Ba2Bi2O5 in Pbam, #55; r2SCAN+U (remark: with spin-orbit coupling); energy above the convex hull of competing phases: 41 meV per atom
PbSiTeO6 in P312, #149; r2SCAN meta-GGA; formation energy per atom: -1.8 eV/atom